Computed values

Compound & Case & Functional & Remark & Result \\
\hline
the gas-phase dissociative electron attachment e⁻ + IrOCl2 → IrCl2⁻ + O & - & ωB97M-V//ωB97X-D3(BJ) & not checked against measurements & thermochemical threshold E$_{th}$(0 K) 0.95 eV \\
amorphous InGaZnO4 (cooled at 270 K/ps) & O atom (bonded to 2 In and 1 Zn; to 2 In and 2 Zn without the defect; 3.62 Å from the defect) at interstitial H (charge +1; as a hydroxyl; nearest metals Zn at 2.4 Å, Zn at 2.6 Å, In at 2.7 Å, Ga at 3.0 Å and In at 3.0 Å) & DFT (r2SCAN) & such values missed their lab check; a learned potential made the glass; includes a lasting rearrangement of the glass & C_Q(¹⁷O) 5.01 MHz; EFG asymmetry parameter η 0.37 \\
aqueous Ge(OH)$_3$-OSiH$_3$ + H$_3$PO$_4$ reaction (Ge–O cleavage, SiGe oxide cluster model) & 3 additional explicit water molecules, 1 M etchant, associative mechanism & B3LYP-D4/C-PCM & this method missed its lab check & increase in Gibbs energy at 25 °C across the pair of points setting the barrier in ωB97M-V 32.8 kJ mol⁻¹ \\
the aqueous cleavage of the Si-O bond of SiH(OSiH3)2-OSiH3 (a cluster model of hydrogen silsesquioxane) by F⁻ & 3 further explicit waters, etchant at 1 mol/L, associative path & ωB97M-V/SMD//B3LYP-D4 & this method missed its lab check & G$_{rel}$ of the reactant complex (RC) at 25 °C, with the infinitely separated reactants set to zero 40.6 kJ mol⁻¹; G$_{rel}$ of the intermediate (adduct, 25 °C, separated reactants as reference) 28.4 kJ mol⁻¹; Gibbs energy of the Si–O cleavage transition state (TS2) at 25 °C measured from the reactants at infinite separation 67.3 kJ mol⁻¹; ΔG of the product complex vs. separated reactants (25 °C) 36.2 kJ mol⁻¹ \\
4H-SiC & O$_{\mathrm{i}}$–P$_{\mathrm{C}}$ complex, 4H polytype, charge -1, Cs symmetry, further mode above the host's phonon bands: the 2nd highest of 2, largest on a C with 4 Si as neighbours & DFT (r2SCAN) & the structure may be metastable in r2SCAN & harmonic frequency 982 cm-1 \\
Br–Rh pair (neutral atoms, isolated) & lowest-energy state found, separate α and β spatial orbitals & scalar-relativistic r2SCAN & spin-contaminated, so the true ground state's may differ & difference between the numbers of majority- and minority-spin electrons at 0.3 Å 0.00 \\
non-crystalline Ga$_2$O$_3$ & O atom (neighbours Ga at 1.87 Å (which has 4 O), Ga at 1.89 Å (4 O), Ga at 1.90 Å (5 O); 2.65 Å from the defect) at an O vacancy (charge 0; the missing O was bonded to 3 Ga; nearest metals Ga at 1.5 Å, Ga at 1.6 Å, Ga at 2.5 Å, Ga at 3.3 Å and Ga at 3.3 Å), spectrum broadened by 1 eV, photon energies calibrated using the experimental ZnO peak & r2SCAN with half a core hole & not checked against measurements; a learned potential made the glass & O K-edge XANES peak height (absolute cross section, peak 1 of 3) 1.49 Mb; σ$_{peak}$ (O K-edge, 2nd of 3 peaks) 0.84 Mb; O K-edge XAS peak height (absolute cross section, 3rd of 3 peaks) 0.90 Mb \\
gas-phase dissociative ionization e⁻ + ZnH(NEtMe) → ZnH + NEtMe⁺ (rearranged) + 2 e⁻ & - & r2SCAN-D4//ωB97X-D3(BJ) & not checked against measurements & thermochemical threshold E$_{th}$(0 K) 8.17 eV \\
elementary step SiFI$_2$* → SiFI* + I* at the Co/Si-terminated (100) surface of CoSi & - & rev-vdW-DF2 & not checked against measurements & surface reaction energy ΔE, each adsorbate in its own cell 0.05 eV \\
non-crystalline In–Ga–Zn oxide with [In]:[Ga]:[Zn] = 1:1:4 & In atom (bonded to 5 O; 2.52 Å from the defect) at interstitial H (charge -1; as a hydroxyl; nearest metals Zn at 2.5 Å, In at 2.5 Å, Zn at 2.6 Å, Zn at 2.6 Å and In at 2.7 Å) & DFT (r2SCAN) & not checked against measurements; a learned potential made the glass; it may ionize in a larger cell; metals trap two of the electrons, and in HSE06 such forms are almost never as stable as charge +1; includes a lasting rearrangement of the glass; without the cell's charged background, about 0.2 eV higher per unit of positive charge; with the core hole its sign may differ & initial-state chemical shift of the In 1s binding energy from its mean in the defect-free film 0.00 eV; defect-induced initial-state shift in the In 1s binding energy of the same atom 0.24 eV \\
HfCl$_4$ on pristine cubic (bixbyite) Y$_2$O$_3$(111) & molecular adsorbate, areal density 0.52 nm⁻² & r2SCAN+rVV10 & not checked against measurements; at best metastable, as a reacted form is lower in r2SCAN+rVV10 & adsorption energy, defined as E(adsorbate/surface) − E(surface) − E(free adsorbate) -3.87 eV \\
wurtzite GaN with Mg on 16.7% of the cation sites and Si on 16.7% of the cation sites & (0001) film at +2% biaxial strain, one quasi-random Ga32Mg8Si8N48 cell & DFT (r2SCAN) & not checked against measurements & lattice constant a 3.235 Å; c-axis length 5.079 Å \\
(001)-oriented SrTiO$_3$/CaHfO$_3$ perovskite superlattice & 1 and 1 cation planes in turn, stress-free, space group Pc, pseudocubic axes a ≤ b, single domain at 0 K and fixed strain & DFT (PBEsol) & the same calculation in r2SCAN+rVV10 missed its lab check; the cell is polar, so this may be a frozen ferroelectric's response; omits the quantum motion that keeps real SrTiO3 non-polar & min. principal dielectric constant (static) 31.6; intermediate principal static dielectric constant 48.8; max. principal static k-value 73.5 \\
Co–CO bond cleavage in adsorbed Co(CO), giving Co* + CO*, on Co/Si-terminated CoSi$_2$(110) & - & rev-vdW-DF2 & - & cobalt-carbon distance in the activated complex (bond being broken) 2.11 Å; imaginary frequency of the transition state (magnitude, rigid slab) 212 cm-1; net Bader charge on the adsorbate in the activated complex -0.46 e; ZPE correction to the forward barrier -0.04 eV \\
Ru(0001) (clean surface) & C atom (in C10H9Ru; bonded to H and 2 C, and to 2 Ru of the surface; one of 2 alike) of reacted RuCp2 (split into C10H9Ru (on Ru) and H (on Ru)), surface coverage 0.99 nm⁻² & RPBE ΔSCF on r2SCAN+rVV10 geometries & not checked against measurements; other products may be lower & C 1s core-electron binding energy shift (ΔCEBE) from C attached to H, 2 C and Ru in an isolated RuCp2 molecule after adding the work function of the surface without adsorbate -0.56 eV \\
monoclinic HfO$_2$ & C$_{\mathrm{O}}$–C$_{\mathrm{O}}$ complex, charge -1, spin 1/2, on the O site with 4 Hf at a mean 2.20 Å and the O site with 3 Hf at a mean 2.08 Å, about C1 symmetry, nucleus: Hf with 6 O at 2.10 to 2.20 Å and 1 C at 2.35 Å, 2.93 Å from the atom with the most spin & hybrid DFT (HSE06) & hardly checked against measurements for such a metal; the orbital term is left out, and may be large; the isotropic part lacks core polarization & Hf-177 isotropic HFCC 76.2 MHz; ¹⁷⁷Hf anisotropic hyperfine parameter b (A∥ = a + 2b) 6.05 MHz \\
zinc-blende InP & Fe$_{\mathrm{i}}$ center & DD-RSH-CAM & a lower state may be missing; a further charge may be stable; this method missed its lab check & q$_{max}$ (stable charge states) 2 e; minimum stable charge q$_{min}$ 0.00 e \\
the gas-phase reaction Sb(SiMe3)3 + NH3 → Sb(SiMe3)2(NH2) + SiHMe3 & - & transition-state theory on r2SCAN-D4//PBE0-D3(BJ) & not checked against measurements; the barrier from the reactants' complex may be much higher & log10 k$_{eff}$ (s⁻¹) per molecule at 100 Pa co-reactant pressure and 200 °C -21.3; log10 k$_{eff}$ (s⁻¹) per molecule at 100 Pa co-reactant pressure and 300 °C -17.1; log10 k$_{eff}$ (s⁻¹) per molecule at 100 Pa co-reactant pressure and 400 °C -14.1 \\
gas-phase dissociative ionization e⁻ + MoO2(acac) → MoO2⁺ + acac + 2 e⁻ & acac: acetylacetonato & PBE0-D3(BJ)//ωB97X-D3(BJ) & not checked against measurements & thermochemical threshold E$_{th}$(0 K) 13.85 eV \\
hydroxylated α-quartz SiO$_2$(0001) with 9.7 geminal silanols per nm² & etch step (*O)2Si(OH)2 + FNO(g) → (*O)2SiF(OH) + OH(NO)(g) (FNO replacing OH), lateral cell area of 1.44 nm² & RPBE//r2SCAN+rVV10 & r2SCAN+rVV10 missed its lab check on barriers; a lower path may exist & ΔE‡ relative to the adsorbed state 0.82 eV; ΔE$_{TS}$ (relative to the separated reactants) 0.91 eV; backward barrier from the adsorbed product state 1.15 eV; overall barrier including desorption (largest rise from any state to a later one) 0.91 eV \\
an O vacancy near the interface of amorphous Al2O3 on amorphous InGaZnO4 & 1.2 Å into the amorphous Al2O3 from interface 1, total charge +2, reaction: H in the O vacancy + H on a nearby anion → the vacancy + H2 & r2SCAN + transition-state theory with a kT/h prefactor & one path at one site in one model; may include a change elsewhere in the stack; not checked against measurements & order of magnitude, log10(k/s⁻¹), of the forward rate with zero-point vibrational energy correction at 125 °C 0.4; order of magnitude, log10(k/s⁻¹), of the forward rate with zero-point vibrational energy correction at 400 °C 5.7 \\
Ca-doped antipolar orthorhombic Pbca HfO$_2$ with 3.12% Ca on the cation sites and 1.56% charge-compensating O vacancies on the O sites & epitaxially strained to the (111) plane of the polar phase at +1% biaxial strain, in its own lowest-energy orientation, single Hf$_{31}$CaO$_{63}$ SQS & DFT (LDA) & not checked against measurements & min(a$_{pc}$, b$_{pc}$, c$_{pc}$) 4.987 Å; intermediate axis length of the pseudocubic unit cell 5.037 Å; long-axis lattice parameter of the pseudocubic cell 5.208 Å \\
Ru-site S at the commensurate RuAl(110)/TiN(111) heterointerface, Ti-terminated on the TiN side & A = 1.64 nm² per solute, coincidence lattice of 13:21 surface meshes, azimuthal rotation 11.3°, TiN strained by 1.7% and -1.2% & DFT (r2SCAN) & this method missed its lab check; an idealized interface, with no sites tried inside the TiN; the conductor would break within itself first & solute-induced change in the work of separation per solute atom in the Rice-Wang model, solute on the RuAl side after fracture (negative = embrittling) -1.48 eV; change in interfacial work of separation ΔW$_{sep}$ per area, solute on the RuAl side after fracture -0.14 J m⁻² \\
Ga-substituted SiGe (F-43m, 3.12% Ga occupancy on the Si site, 7.3×10²⁰ cm⁻³) & ordered alloy, neutral dopants in a periodic supercell, undoped r2SCAN lattice parameters, without SOC & DFT (r2SCAN) & not checked against measurements & E$_V$ − E$_F$ (undoped host with the same number of holes in jellium) 0.295 eV \\